Calculated properties

hexagonal La₂O₃, Ge_La–V_La pair, spin-1/2 center with charge -1 and roughly C1 symmetry by DD-PBE0 on HSE06 geometries (remark: this charge is never the stable one) → combined contribution of all germanium atoms to the net spin magnetisation 0.00 electrons, combined contribution of all lanthanum atoms to the net spin magnetisation -0.01 electrons, combined contribution of all oxygen atoms to the net spin magnetisation 1.01 electrons
Ta₄N₅ (I4/m), O at a vacancy trap on the Ta sublattice, V_Ta-trapped O, 3 Ta/1 N coordination, host N relaxed away from lattice sites, V_Ta formation counted, O delivered by H₂O with H₂ evolved, pure Ta reference by r2SCAN+rVV10 on rescaled r2SCAN geometries (remark: not checked against measurements) → dissolution energy neglecting zero-point vibrations 4.45 eV, impurity solution energy after r2SCAN zero-point correction 4.22 eV
NbC (Fm-3m), In diffusion by exchange with a vacancy, substitutional on the C site, paired with V_C by r2SCAN meta-GGA (remark: not checked against measurements) → binding energy of the solute–vacancy pair (positive values mean binding) -0.06 eV
alpha-quartz SiO₂, N_O–Naᵢ pair, charge +1, spin 1/2, about C1 symmetry, nucleus: O with 2 Si at 1.60 to 1.61 Å, 2.69 Å from the atom with the most spin by r2SCAN on HSE06 geometries → e²qQ/h for ¹⁷O -5.03 MHz, Voronoi spin population of the atom 0.024 electrons
Ir(CH₂CH)(C₂H₄)* → Ir(C₂H₄)* + CH₂CH* on Ir(100) by r2SCAN+rVV10//rev-vdW-DF2 (remark: the same calculation in rev-vdW-DF2 missed its lab check) → reaction barrier measured from the adsorbed reactant 0.22 eV
gas-phase dissociative electron attachment e⁻ + BCpMe2 → BMe2 + Cp⁻ by r2SCAN-D4//ωB97X-D3(BJ) (remark: not checked against measurements) → thermochemical threshold E_th(0 K) 1.68 eV
decomposition step of surface-bound cyclic CH(O)CHCHCHCH to cyclic CCHCH(O)CHCH plus adsorbed H on Rh(100) by harmonic transition-state theory on rev-vdW-DF2 (remark: this method missed its lab check on barriers) → base-10 logarithm of the forward reaction rate constant in s⁻¹ at 200 °C 5.3, base-10 logarithm of the forward reaction rate constant in s⁻¹ at 300 °C 6.7, base-10 logarithm of the forward reaction rate constant in s⁻¹ at 400 °C 7.7, log10(k_rev/s⁻¹) at 300 °C, per site at unit coverages 9.1
gas-phase ligand exchange Mo((CH3)3CN)2(N(CH3)2)2 + BH3 → MoH((CH3)3CN)2(N(CH3)2) + BH2N(CH3)2 by ωB97X-D3(BJ) → Δ_rS(298 K, 1 bar) 9.5 J/(mol K), zero-point vibrational energy contribution to the heat of reaction 12.5 kJ mol⁻¹
non-crystalline Ga-Zn oxide of metal composition Ga:Zn = 2:1, O atom (bonded to 2 Ga and 1 Zn; 2.89 Å from the defect) at interstitial H (charge -1; as a hydroxyl; nearest metals Ga at 2.4 Å, Ga at 2.4 Å, Ga at 2.6 Å, Ga at 2.9 Å and Ga at 3.0 Å) by HSE06 on r2SCAN geometries (remark: such values missed their lab check; a learned potential made the glass; metals trap two of the electrons; includes a lasting rearrangement of the glass) → ¹⁷O QCC (C_Q) 4.39 MHz
interstitial O near the interface of ZrO2/SiO2 on Si(001), 6.5 Å into the Si from interface 1, the upper (001) face of Si against SiO2, bonded to 2 Si at charge 0 by HISS (remark: one site in one model; shallow levels aren't counted) → stable charge q for E_V ≤ E_F ≤ E_C of Si 0.00 e
amorphous 10:1:1 indium-gallium-zinc oxide, In atom (bonded to 5 O at 2.06 to 2.19 Å), pristine structure from quench run 7 by r2SCAN meta-GGA (remark: such values missed their lab check, which had only other elements; a learned potential made the glass) → QCC C_Q for In-115 177 MHz, quadrupole asymmetry parameter η 0.75
solid gallium 2,4-pentanedionate (Ga(C5H7O2)3), hypothetical molecular crystal, P21/c, primitive cell containing 4 f.u., structure prototype: the Al analog by PBE0-D4//rev-vdW-DF2 (remark: the same calculation in rev-vdW-DF2 missed its lab check on differences between like compounds; melting and decomposition are ignored; this method overstates metal-organics' vapor pressures, on average over tenfold; a very soft mode may overstate the entropy and pressure) → decimal logarithm of the saturated vapour pressure in Pa at 25 °C -1.7, decimal logarithm of the saturated vapour pressure in Pa at 75 °C 1.5
an extra F atom in amorphous Ta36Si14N50, mean over cells, without zero-point energy by r2SCAN meta-GGA (remark: not checked against measurements; a cell of the glass isn't fully settled; the settled glass's own saddles weren't calculated, which makes the barrier unsure; a most stable site has a host atom moved to another place, and a lower one may have been missed; for H in metallic glasses such barriers are mostly above the measured ones; a learned potential made the glass) → E_a,diff 2.76 eV
dissociation of adsorbed CH₃NHCH into adsorbed CH₃NHC and H on the Co/Si-terminated CoSi₂(110) surface by harmonic transition-state theory on optB88-vdW//rev-vdW-DF2 (remark: the same calculation in rev-vdW-DF2 missed its lab check on barriers) → base-10 logarithm of the forward reaction rate constant in s⁻¹ at 200 °C 5.3, base-10 logarithm of the forward reaction rate constant in s⁻¹ at 300 °C 6.8, base-10 logarithm of the forward reaction rate constant in s⁻¹ at 400 °C 7.9, log10(k_rev/s⁻¹) at 300 °C, per site at unit coverages 9.0
Zr at the coincidence interface of Rh(111) with Si-terminated 3C-SiC(111), one solute atom per 0.75 nm², matched at 4:3 surface cells, rotated by 30°, SiC strained by 0.7% and 0.7% by DFT (PBEsol) (remark: the same calculation in r2SCAN missed its lab check; an idealized interface, with no sites tried inside the SiC; the conductor would break within itself first) → Δ(2γ_int) per solute atom in the Rice-Wang model, solute on the Rh fracture surface (negative = embrittling) -0.05 eV
hydroxylated wurtzite ZnO(0001) with a bridging OH density of 5.6 × 10¹⁴ cm⁻², surface Zn atom (bonded to 3 O, and to Cl of the adsorbate; 1.3 Å below the adsorbate-free surface's top heavy atom) beside reacted Si2Cl6 (split into Cl5Si2 (on O) and Cl (on Zn)), surface coverage 0.92 nm⁻² by r2SCAN on r2SCAN+rVV10 geometries (remark: the slab has an unscreened polarization field; other products may be lower) → Q_Bader of Zn (ground state) 1.25 e, final-state Bader charge of Zn, including the core-hole charge 1.83 e
Ti₂AlN (P6₃/mmc), Hf diffusion by exchange with a vacancy, substitutional on the Al site, paired with V_Al by optB86b-vdW on r2SCAN geometries (remark: not checked against measurements) → binding energy of the solute–vacancy pair (positive values mean binding) 0.02 eV
beta-Ga2O3 (C2/m), C on O's site next to Ge on Ga's site, charge 0, spin 1/2, on the Ga site with 4 O at a mean 1.84 Å and the O site with 3 Ga at a mean 1.87 Å, about C1 symmetry by HSE06 hybrid DFT → combined contribution of all carbon atoms to the net spin magnetisation 0.81 electrons, combined contribution of all gallium atoms to the net spin magnetisation 0.01 electrons, combined contribution of all germanium atoms to the net spin magnetisation 0.02 electrons, combined contribution of all oxygen atoms to the net spin magnetisation 0.16 electrons
OH-terminated amorphous InGaZnO₄ (6.9 OH nm⁻²), band of the bend of OH bonded to Ga and In (one mode per cell) at the reacting site before the step O-Si(SiCl3)Cl2* + H2O → O-Si(SiCl3)Cl(OH)* + HCl (earlier: Si2Cl6 binds at O-H and loses Cl as HCl; SiCl3 = trichlorosilyl), lateral cell size 1.2 nm² by r2SCAN+rVV10 (remark: such values missed their lab check in r2SCAN+rVV10; one small patch, and a learned potential made the glass) → band position (harmonic approximation) 991 cm-1, harmonic frequency ω of the deuterated analog (D for H) 742 cm-1
NH₂/NH-terminated β-Si₃N₄(0001) (6.0 NH₂/nm², 6.0 NH/nm²), etch step (*N)2(*NH)Ge(NH2) + HCl(g) → (*N)2(*NH)GeCl + NH3(g) (HCl replacing NH2; Ge in place of the reacting Si atom), periodic slab with a lateral area of 1.50 nm² by RPBE//r2SCAN+rVV10 (remark: r2SCAN+rVV10 missed its lab check on barriers; a higher saddle may lie on the way; the saddle covers only a later part of the step) → E(TS) − E(separated reactants) 0.72 eV
oxidative attack of the ClO⁻ ion in water on the Si–Si bond of SiF₂-Si at a (100)-type edge of the hydrogen-terminated Si10 cage model of silicon, +3 explicit H2O, 1 M etchant, 1-step oxidation by PBE0-D3(BJ)/SMD//B3LYP-D4 (remark: this method missed its lab check; rough, as its top isn't a saddle; only the oxidant's O transfer was searched, and its Cl transfer may be much faster) → Gibbs free energy of activation ΔG‡ at 25 °C for the greatest climb from the reactants or any previously reached minimum 44.5 kJ mol⁻¹, log10(k_Eyring/s⁻¹) per bond at 25 °C with 1 mol/L etchant 5.0
a free-standing (101) film of 6 cation layers cut from tetragonal (P42/nmc) Hf0.5Zr0.5O2, indexed on a 3.6 × 3.6 × 5.2 Å cell, Hf and Zr in alternate planes, bare, doped with 2 Sm for Hf and 1 O vacancy per 45 Å² cell, dopants in the second cation layer by r2SCAN+rVV10 (remark: not checked against measurements) → dopant-induced mean bond-vector change of cation layer 1 (layers counted from the face near the dopants) 0.52 Å, dopant-induced mean bond-vector change of cation layer 2 (layers counted from the face near the dopants) 0.36 Å, dopant-induced mean bond-vector change of cation layer 3 (layers counted from the face near the dopants) 0.14 Å, dopant-induced mean bond-vector change of cation layer 4 (layers counted from the face near the dopants) 0.07 Å, dopant-induced mean bond-vector change of cation layer 5 (layers counted from the face near the dopants) 0.04 Å, dopant-induced mean bond-vector change of cation layer 6 (layers counted from the face near the dopants) 0.04 Å
C (Fd-3m), Mg_C–Sn_C pair, most stable geometry for each charge state by HSE06 hybrid DFT → acceptor ionization energy (0/1-) 4.86 eV, shift per unit pressure of the (0/-1) defect level measured from the valence band edge, E_T − E_V 10 meV/GPa, rate of change with pressure of E_C − E_T for the (0/-1) level -4 meV/GPa
antipolar orthorhombic (Pbca) ZrO2 with V on 12.5% of the cation sites and N on 6.25% of the anion sites, stress-free, one quasi-random Zr28V4O60N4 cell by r2SCAN meta-GGA (remark: not checked against measurements) → computed band gap (counting any defect levels) 2.36 eV
amorphous 1:2:1 indium-gallium-zinc oxide, O atom (bonded to 1 In and 2 Ga; to 2 In and 2 Ga without the defect; 3.35 Å from the defect) at an O vacancy (charge +2; the missing O was bonded to 1 In and 2 Ga; nearest metals Ga at 2.1 Å, Ga at 2.3 Å, In at 3.2 Å, In at 3.4 Å and Ga at 3.5 Å) by r2SCAN meta-GGA (remark: not checked against measurements; a learned potential made the glass; the structure isn't a minimum in HSE06; includes a lasting rearrangement of the glass; without the cell's charged background, about 0.2 eV higher per unit of positive charge; with the core hole its sign may differ) → O 1s binding energy shift in the initial-state approximation, relative to the O mean in the pristine film 0.41 eV, initial-state O 1s core-level shift (CLS) from the same atom's binding energy in the pristine structure -0.26 eV
clean rutile GeO₂(110) surface, recoil ejection of Ge from the surface, kick along the outward normal to the Ge atom, which has 6 Ge-O bonds to the surface and lies 1.09 Å below the highest atom, 1.07 nm² cell at 0 K, one trajectory after a recoil of 9.053 eV, the departing fragment being the kicked atoms with any ligands that hung on them, less any that have broken away by r2SCAN molecular dynamics (remark: may be off, as the trajectory didn't conserve energy well) → F_max, restoring force on the departing fragment 7.15 eV/Å, vertical rise of the escaping fragment at the force maximum 0.41 Å
MoC (P-6m2), In migration by the vacancy mechanism, on Mo's site, paired with a vacancy of Mo by PBEsol on r2SCAN geometries (remark: the same calculation in r2SCAN missed its lab check) → Q at fixed vacancy concentration 2.91 eV
one Nb atom on free-standing monolayer GaSe with one Se vacancy in the upper face by HSE06+rVV10 on r2SCAN+rVV10 geometries (remark: not checked against measurements; a trap on the path costs more to leave; from below, a trap on the path costs more to leave; assumes that the spin changes freely; leaving the opening costs more) → E_b(top→bottom) through the sheet, referenced to the landing site 2.19 eV
c-BN, Wᵢ defect, charge state 0, 1×10²⁰ defects per cm³ by HSE06 (partly with r2SCAN force constants) + T-matrix and Boltzmann transport (remark: the same calculation in r2SCAN missed its lab check; from a small supercell, whose images affect the defect strongly) → suppression of the phonon thermal conductivity at 300 K 83 %, increase in thermal resistivity at 300 K 5.3 m K/kW
the reaction Ni(CH2CHCH2)(Cp)* → Ni(Cp)* + CH2CHCH2* on Si-terminated NiSi2(111) precovered with 5.2 H per nm², 1.15 nm² cell by harmonic transition-state theory on optB88-vdW//rev-vdW-DF2 (remark: the same calculation in rev-vdW-DF2 missed its lab check on clean surfaces' barriers; the layer rearranges into a higher form than its reference, and a lower one may exist; DFT didn't follow the whole path; may be too fast, as any rise to the separated fragments isn't counted) → base-10 logarithm of the forward reaction rate constant in s⁻¹ at 200 °C 8.9, base-10 logarithm of the forward reaction rate constant in s⁻¹ at 300 °C 9.8, base-10 logarithm of the forward reaction rate constant in s⁻¹ at 400 °C 10.4, log10 γ (reaction probability per gas-phase collision with the surface, no blocking by the layer, 300 °C) 0.0
outward migration of nitrogen at Mo(111), nitrogen overlayer of 9.7 atoms/nm² (5 per cell), most loosely bound atom migrating from its most stable interstitial site in the top 2.15 Å to its most stable adsorption site, others left adsorbed by rev-vdW-DF2 + harmonic transition-state theory (remark: not checked against measurements; the layer reconstructs the surface, and other reconstructions may be lower; metastable, as a structure with one of the layer's atoms under the surface lies lower; a whole plane shifted sideways, so it may depend on the slab's size; rough, as the saddle is mainly a motion of other atoms; the saddle leads to a state with another adatom moved) → base-10 logarithm of the rate constant in s⁻¹ at 200 °C -0.2, base-10 logarithm of the rate constant in s⁻¹ at 300 °C 2.1, base-10 logarithm of the rate constant in s⁻¹ at 400 °C 3.7
gaseous Ni(vtms)(CO)2, name: dicarbonyl(vinyltrimethylsilane)nickel by binary-encounter-Bethe (BEB) theory on Hartree-Fock orbitals with an ωB97M-V threshold (remark: not checked against measurements; its ionization threshold is unsure) → Maxwell-averaged electron ionisation rate coefficient ⟨σv⟩ at T_e = 2 eV 5.2e-16 m³/s